formula  symmetry  system  theory  remark  result
Ca2RhIn8  P4/mmm  point defect Va_Ca[0], 33-atom host supercell, chemical potentials taken from the elemental phases  LDA  doubtful: it includes the strain energy of another functional's geometry  ΔE_f 2.40 eV
LaPdGa2Si  Imm2  (100) surface, 4.2 Å film  PBEsol  -  surface formation energy 1.31 J m⁻²